Simulation summary

HSE06+D3(BJ)//r2SCAN+rVV10 gives Ta 4-mer on clean Si(100) reconstructed p(2×2) with buckled dimers (most stable structure located, not reacted with the substrate) (remark: the same calculation in r2SCAN+rVV10 missed its lab check; an atom lies within the surface; rests on an intact structure that is metastable against reacting with the surface; the program warned about an electronic state; the flat form isn't level) an energy cost of dividing into two surface-bound clusters with 2 and 2 atoms of 2.97 eV.